{"formula": "Gd/F co-substituted polar orthorhombic Hf0.5Zr0.5O2, Gd at 12.5% of the cation sublattice and F at 6.25% of the anion sublattice", "case": "no applied stress, one quasirandom Hf14Zr14Gd4O60F4 supercell, single-domain homogeneous reversal, Pbcm-mediated, O crossing from one side of the cation planes to the other", "xc": "LDA", "remark": "not checked against measurements", "polarisation switching barrier [meV per formula unit]": 140.9, "total energy change on polarization reversal with the dopant configuration frozen [meV per formula unit]": 2.1, "c-axis spontaneous polarization, half the polarization change on switching [μC cm⁻²]": 64.2}
{"formula": "wurtzite GaN with Sr on 4.17% of the cation sites and Hf on 4.17% of the cation sites", "case": "stress-free, one quasi-random Ga44Sr2Hf2N48 cell, uniform polarization reversal through the layered hexagonal structure", "xc": "GGA-PBEsol", "remark": "not checked against measurements", "polarisation switching barrier [meV per formula unit]": 405.2, "total energy change on polarization reversal with the dopant configuration frozen [meV per formula unit]": 6.0, "c-axis spontaneous polarization, half the polarization change on switching [μC cm⁻²]": 128.6}
{"formula": "polar orthorhombic Hf0.5Zr0.5O2 (space group Pca2_1) with 6.25% of the cations replaced by Ba and 12.5% by Nb", "case": "zero external stress, single Hf13Zr13Nb4Ba2O64 SQS cell, lowest-lying free (unconstrained) switching path found, 32-f.u. cell", "xc": "r²SCAN", "remark": "not checked against measurements; the saddle is unconfirmed", "polarisation switching barrier [meV per formula unit]": 6.7}
{"formula": "ZrO2 (polar orthorhombic Pca2₁) doped with Tm on 6.25% of the cation sublattice and charge-balanced by vacancies on 1.56% of O sites", "case": "fully relaxed, one Zr30Tm2O63 SQS, uniform switching through the tetragonal P4_2/nmc structure", "xc": "r²SCAN", "remark": "not checked against measurements", "polarisation switching barrier [meV per formula unit]": 30.1, "total energy change on polarization reversal with the dopant configuration frozen [meV per formula unit]": 11.0, "c-axis spontaneous polarization, half the polarization change on switching [μC cm⁻²]": 46.7}
{"formula": "Zn and Ge co-doped wurtzite AlN (12.5% and 12.5% of cation sites, respectively)", "case": "zero external stress, single Al36Zn6Ge6N48 SQS cell, lowest-lying free (unconstrained) switching path found, 48-f.u. cell", "xc": "HSE06 on r2SCAN+rVV10 geometries", "remark": "not checked against measurements", "polarisation switching barrier [meV per formula unit]": 84.0}
{"formula": "neodymium-doped wurtzite GaN (25% of cation sites)", "case": "zero external stress, single Ga36Nd12N48 SQS cell, lowest-lying free (unconstrained) switching path found, 48-f.u. cell", "xc": "GGA-PBEsol", "remark": "not checked against measurements; the saddle is unconfirmed", "polarisation switching barrier [meV per formula unit]": 68.3}
{"formula": "HfO2 (polar orthorhombic Pca2₁) doped with Y on 6.25% of the cation sublattice and charge-balanced by vacancies on 1.56% of O sites", "case": "(001) film, -3% biaxial strain, Hf30Y2O63 SQS cell, homogeneous polarization switching with polar and spacer layers interchanged", "xc": "HSE06 on r2SCAN+rVV10 geometries", "remark": "not checked against measurements", "polarisation switching barrier [meV per formula unit]": 64.1}
{"formula": "polar orthorhombic (Pca21) Hf0.5Zr0.5O2 with Y on 12.5% of the cation sites and W on 6.25% of the cation sites", "case": "stress-free, one quasi-random Hf13Zr13Y4W2O64 cell, uniform polarization reversal through the tetragonal structure", "xc": "r²SCAN", "remark": "not checked against measurements", "polarisation switching barrier [meV per formula unit]": 22.6, "total energy change on polarization reversal with the dopant configuration frozen [meV per formula unit]": 2.3, "c-axis spontaneous polarization, half the polarization change on switching [μC cm⁻²]": 46.2}
{"formula": "wurtzite Al0.67Sc0.33N with Si on 4.17% of the cation sites and C on 4.17% of the anion sites", "case": "zero external stress, single Al30Sc16Si2C2N46 SQS cell, lowest-lying free (unconstrained) switching path found, 48-f.u. cell", "xc": "r2SCAN+rVV10", "remark": "not checked against measurements", "polarisation switching barrier [meV per formula unit]": 66.9}
{"formula": "Hf0.5Zr0.5O2 (polar orthorhombic Pca2₁) doped with Sr on 3.12% of the cation sublattice and charge-balanced by vacancies on 1.56% of O sites", "case": "(001)-oriented film at +3% biaxial strain, single Zr16Hf15SrO63 special quasirandom structure, lowest unconstrained polarization-switching path found for 32 formula units", "xc": "HSE06 on r2SCAN+rVV10 geometries", "remark": "not checked against measurements; the path passes a structure below both polar states; its saddle is one of uniform reversal", "polarisation switching barrier [meV per formula unit]": 2.9}
{"formula": "Hf0.5Zr0.5O2 (polar orthorhombic Pca2₁) doped with Be on 3.12% of the cation sublattice and charge-balanced by vacancies on 1.56% of O sites", "case": "(111)-oriented film at -2% biaxial strain, single Zr16Hf15BeO63 special quasirandom structure, lowest unconstrained polarization-switching path found for 32 formula units", "xc": "r2SCAN+rVV10", "remark": "not checked against measurements", "polarisation switching barrier [meV per formula unit]": 22.7}
{"formula": "beryllium-doped wurtzite ZnO (25% of cation sites)", "case": "ε = +3% (biaxial), (0001) film, Zn36Be12O48 SQS supercell, collective wurtzite-to-wurtzite inversion via the layered-hexagonal geometry", "xc": "r²SCAN", "remark": "not checked against measurements", "polarisation switching barrier [meV per formula unit]": 152.0, "total energy change on polarization reversal with the dopant configuration frozen [meV per formula unit]": -3.5, "c-axis spontaneous polarization, half the polarization change on switching [μC cm⁻²]": 80.5}
{"formula": "polar orthorhombic ZrO2 (space group Pca2_1) with 6.25% of the cations replaced by Ba and 12.5% by Nb", "case": "fully relaxed, one Zr26Nb4Ba2O64 SQS, uniform switching through the tetragonal P4_2/nmc structure", "xc": "LDA", "remark": "not checked against measurements", "polarisation switching barrier [meV per formula unit]": 30.1, "total energy change on polarization reversal with the dopant configuration frozen [meV per formula unit]": -16.3, "c-axis spontaneous polarization, half the polarization change on switching [μC cm⁻²]": 56.9}
{"formula": "Hf0.5Zr0.5O2 (polar orthorhombic Pca2₁) doped with Ca on 6.25% of the cation sublattice and charge-balanced by vacancies on 3.12% of O sites", "case": "(111) film, -2% biaxial strain, Hf15Zr15Ca2O62 SQS cell, homogeneous polarization switching with polar and spacer layers interchanged", "xc": "GGA-PBEsol", "remark": "not checked against measurements", "polarisation switching barrier [meV per formula unit]": 59.4, "total energy change on polarization reversal with the dopant configuration frozen [meV per formula unit]": 53.1, "c-axis spontaneous polarization, half the polarization change on switching [μC cm⁻²]": 49.2}
{"formula": "wurtzite AlN with In on 12.5% of the cation sites and Gd on 12.5% of the cation sites", "case": "stress-free, one quasi-random Al36In6Gd6N48 cell, uniform polarization reversal through the layered hexagonal structure", "xc": "r2SCAN+rVV10", "remark": "not checked against measurements", "polarisation switching barrier [meV per formula unit]": 273.5, "total energy change on polarization reversal with the dopant configuration frozen [meV per formula unit]": 2.1, "c-axis spontaneous polarization, half the polarization change on switching [μC cm⁻²]": 121.4}
{"formula": "ZrO2 (polar orthorhombic Pca2₁) doped with Ga on 6.25% of the cation sublattice and charge-balanced by vacancies on 1.56% of O sites", "case": "(111) epitaxial film, biaxial strain of +1%, alloy modelled by one Zr30Ga2O63 SQS, spatially uniform switching by oxygen transit through the metal planes, via Pbcm", "xc": "LDA", "remark": "not checked against measurements", "polarisation switching barrier [meV per formula unit]": 136.0, "total energy change on polarization reversal with the dopant configuration frozen [meV per formula unit]": 12.3, "c-axis spontaneous polarization, half the polarization change on switching [μC cm⁻²]": 72.1}
{"formula": "polar orthorhombic HfO2 with Ti substituting for 12.5% of the cations", "case": "(111) film, -2% biaxial strain, Hf28Ti4O64 SQS cell, homogeneous polarization switching via the tetragonal phase", "xc": "GGA-PBEsol", "remark": "not checked against measurements; the tetragonal structure is distorted", "polarisation switching barrier [meV per formula unit]": 50.7, "total energy change on polarization reversal with the dopant configuration frozen [meV per formula unit]": -2.5, "c-axis spontaneous polarization, half the polarization change on switching [μC cm⁻²]": 60.0}
{"formula": "HfO2 (polar orthorhombic Pca2₁) doped with Gd on 6.25% of the cation sublattice and charge-balanced by vacancies on 1.56% of O sites", "case": "(001) film, +1% biaxial strain, Hf30Gd2O63 SQS cell, homogeneous polarization switching via the tetragonal phase", "xc": "LDA", "remark": "not checked against measurements; the tetragonal structure is no minimum here, so the path may pass by others", "polarisation switching barrier [meV per formula unit]": 68.0, "total energy change on polarization reversal with the dopant configuration frozen [meV per formula unit]": 20.1, "c-axis spontaneous polarization, half the polarization change on switching [μC cm⁻²]": 49.0}
{"formula": "wurtzite AlN with Ga on 12.5% of the cation sites and Lu on 12.5% of the cation sites", "case": "stress-free, one quasi-random Al36Ga6Lu6N48 cell, uniform polarization reversal through the layered hexagonal structure", "xc": "GGA-PBEsol", "remark": "not checked against measurements", "polarisation switching barrier [meV per formula unit]": 193.3, "total energy change on polarization reversal with the dopant configuration frozen [meV per formula unit]": -1.2, "c-axis spontaneous polarization, half the polarization change on switching [μC cm⁻²]": 125.7}
{"formula": "polar orthorhombic ZrO2 (space group Pca2_1) with 6.25% of the cations replaced by Ca and 6.25% by Mo", "case": "fully relaxed, one Zr28Ca2Mo2O64 SQS, uniform switching through the tetragonal P4_2/nmc structure", "xc": "HSE06 on r2SCAN+rVV10 geometries", "remark": "not checked against measurements; probably an upper bound", "polarisation switching barrier [meV per formula unit]": 11.4}
{"formula": "polar orthorhombic (Pca21) HfO2 with Y on 12.5% of the cation sites and compensating vacancies on 3.12% of the O sites, with the dopants filling adjacent cation planes in turn, normal to the polar phase's b axis", "case": "zero stress, Hf28Y4O62 supercell, homogeneous switching via Pbcm with O atoms crossing the cation planes", "xc": "r²SCAN", "remark": "not checked against measurements", "polarisation switching barrier [meV per formula unit]": 174.6, "total energy change on polarization reversal with the dopant configuration frozen [meV per formula unit]": 15.9, "c-axis spontaneous polarization, half the polarization change on switching [μC cm⁻²]": 70.0}
{"formula": "Hf0.5Zr0.5O2 (Pca2₁)", "case": "(011)-oriented film at -2% biaxial strain, single Hf16Zr16O64 special quasirandom structure, lowest unconstrained polarization-switching path found for 32 formula units", "xc": "GGA-PBEsol", "remark": "not checked against measurements; the path passes a structure below both polar states", "polarisation switching barrier [meV per formula unit]": 21.8}
{"formula": "Mg and Hf co-doped wurtzite AlN (8.33% and 8.33% of cation sites, respectively)", "case": "ε = -2% (biaxial), (0001) film, Al40Mg4Hf4N48 SQS supercell, collective wurtzite-to-wurtzite inversion via the layered-hexagonal geometry", "xc": "GGA-PBEsol", "remark": "not checked against measurements", "polarisation switching barrier [meV per formula unit]": 439.9, "total energy change on polarization reversal with the dopant configuration frozen [meV per formula unit]": 6.1, "c-axis spontaneous polarization, half the polarization change on switching [μC cm⁻²]": 134.4}
{"formula": "Ca and Sn co-doped wurtzite AlN (8.33% and 8.33% of cation sites, respectively)", "case": "0 GPa, one Al40Ca4Sn4N48 quasirandom supercell, spatially uniform +P to −P switching through P6_3/mmc", "xc": "HSE06 on r2SCAN+rVV10 geometries", "remark": "not checked against measurements", "polarisation switching barrier [meV per formula unit]": 241.5}
{"formula": "Be and Zr co-doped wurtzite AlN (12.5% and 12.5% of cation sites, respectively)", "case": "0 GPa, one Al36Be6Zr6N48 quasirandom supercell, spatially uniform +P to −P switching through P6_3/mmc", "xc": "LDA", "remark": "not checked against measurements", "polarisation switching barrier [meV per formula unit]": 138.5, "total energy change on polarization reversal with the dopant configuration frozen [meV per formula unit]": -2.4, "c-axis spontaneous polarization, half the polarization change on switching [μC cm⁻²]": 121.3}
{"formula": "polar orthorhombic ZrO2 with Ti substituting for 12.5% of the cations", "case": "(111) film, +2% biaxial strain, Zr28Ti4O64 SQS cell, homogeneous polarization switching via the tetragonal phase", "xc": "r2SCAN+rVV10", "remark": "not checked against measurements; the polar phase is strongly distorted", "polarisation switching barrier [meV per formula unit]": 30.2, "total energy change on polarization reversal with the dopant configuration frozen [meV per formula unit]": 14.4, "c-axis spontaneous polarization, half the polarization change on switching [μC cm⁻²]": 39.5, "out-of-plane P_s [μC cm⁻²]": 22.6}
{"formula": "polar orthorhombic (Pca21) ZrO2 with Ge on 3.12% of the cation sites and Ce on 3.12% of the cation sites", "case": "stress-free, one quasi-random Zr30GeCeO64 cell, uniform polarization reversal with the polar and spacer layers swapping roles", "xc": "GGA-PBEsol", "remark": "not checked against measurements", "polarisation switching barrier [meV per formula unit]": 23.8, "total energy change on polarization reversal with the dopant configuration frozen [meV per formula unit]": 1.6, "c-axis spontaneous polarization, half the polarization change on switching [μC cm⁻²]": 48.6}
{"formula": "HfO2 (polar orthorhombic Pca2₁) doped with Nd on 6.25% of the cation sublattice and charge-balanced by vacancies on 1.56% of O sites", "case": "(001)-oriented film at 0% biaxial strain, single Hf30Nd2O63 special quasirandom structure, lowest unconstrained polarization-switching path found for 32 formula units", "xc": "LDA", "remark": "not checked against measurements", "polarisation switching barrier [meV per formula unit]": 36.9}
{"formula": "HfO2 (polar orthorhombic Pca2₁) doped with Eu on 12.5% of the cation sublattice and charge-balanced by vacancies on 3.12% of O sites", "case": "zero external stress, single Hf28Eu4O62 SQS cell, lowest-lying free (unconstrained) switching path found, 32-f.u. cell", "xc": "HSE06 on r2SCAN+rVV10 geometries", "remark": "not checked against measurements", "polarisation switching barrier [meV per formula unit]": 43.2}
{"formula": "polar orthorhombic HfO2 (space group Pca2_1) with 3.12% of the cations replaced by Mg and 3.12% by W", "case": "fully relaxed, one Hf30MgWO64 SQS, uniform switching through the tetragonal P4_2/nmc structure", "xc": "r²SCAN", "remark": "not checked against measurements; the tetragonal structure is no minimum here, so the path may pass by others", "polarisation switching barrier [meV per formula unit]": 73.4, "total energy change on polarization reversal with the dopant configuration frozen [meV per formula unit]": -1.5, "c-axis spontaneous polarization, half the polarization change on switching [μC cm⁻²]": 51.2}
{"formula": "HfO2 (polar orthorhombic Pca2₁) doped with Na on 6.25% of the cation sublattice and charge-balanced by vacancies on 4.69% of O sites", "case": "fully relaxed, one Hf30Na2O61 SQS, uniform switching through the tetragonal P4_2/nmc structure", "xc": "GGA-PBEsol", "remark": "not checked against measurements; the tetragonal structure is distorted", "polarisation switching barrier [meV per formula unit]": 13.8, "total energy change on polarization reversal with the dopant configuration frozen [meV per formula unit]": 7.4, "c-axis spontaneous polarization, half the polarization change on switching [μC cm⁻²]": 37.9}
{"formula": "polar orthorhombic (Pca21) Hf0.75Zr0.25O2 with Mg on 6.25% of the cation sites and compensating vacancies on 3.12% of the O sites", "case": "stress-free, one quasi-random Hf23Zr7Mg2O62 cell, uniform polarization reversal with the polar and spacer layers swapping roles", "xc": "r2SCAN+rVV10", "remark": "not checked against measurements", "polarisation switching barrier [meV per formula unit]": 59.1, "total energy change on polarization reversal with the dopant configuration frozen [meV per formula unit]": 38.6, "c-axis spontaneous polarization, half the polarization change on switching [μC cm⁻²]": 45.6}